| formula | space group | case | measured | theory | remark | result |
|---|---|---|---|---|---|---|
| tetragonal AlYLa₁₄ | P4/mmm | neutral point defect Al_La (site 1 of 5), 32 atoms per supercell, pure elements as reference | - | PBEsol | - | formation energy -0.6 eV |
| ScPtNiSn | F-43m | - | - | PBEsol | - | incompressibility 154 GPa |
| TiNbSi2As2 | P4mm | - | - | TM | - | density of electronic states g(E) within roughly 0.4 eV on either side of the Fermi level 0.307 states/eV per atom |
| trigonal Cu₄Pd₇Ti | P3̄m1 | (101̄0) face, film thickness 3.7 Å | - | r²SCAN+SOC | - | E_vac − E_F 4.7 eV |
| monoclinic Bi₂Te₂Se | P2₁/m | - | Bi2Te2Se (R-3m): formation enthalpy -112 kJ/mol | BLYP | doubtful: it includes the strain energy of another functional's geometry | formation energy -0.1 eV per atom |
| LN-type TiZnO₃ | - | point defect Cu_Zn, 1 out of 8 | undoped TiZnO3 (R-3): band gap 3.1 eV | optB88-vdW | - | calculated widest gap in the density of states around E_F 1.607 eV; calculated ε(lowest unoccupied) − ε(highest occupied) 0.341 eV |
| tetragonal Ca₄GeSe₅ | I4 | neutral point defect Fᵢ, 30-atom simulation cell | - | LDA | - | total spin moment per cell 0.907 μ_B; maximum local spin moment 0.139 μ_B |
| trigonal VTiZrN₃ | P3m1 | - | - | LDA | - | density of electronic states g(E) within roughly 0.4 eV on either side of the Fermi level 0.555 states/eV per atom |
| BaPbCl4 | P4/mmm | (101) surface, 4.1 Å film | - | HSE06 | - | E_vac − E_CBM 3.4 eV |
| WMo | R3 | - | - | r2SCAN | - | lattice constant a 7.130 Å; cell length c 8.728 Å |
| Ga4AlBN4Sb2 | Cm | - | - | vdW-DF3-opt2 | doubtful: it includes the strain energy of another functional's geometry | formation energy -0.1 eV per atom |
| tetragonal RuWTaTi | P4mm | - | - | PBEsol | - | density of electronic states g(E) within roughly 0.2 eV on either side of the Fermi level 0.609 states/eV per atom; average v_F 4.531 10⁵ m/s; G_VRH 98.88 GPa; Young's modulus E in the Hill approximation 261.2 GPa; elastic constant C11 380.3 GPa; elastic constant C12 192.7 GPa |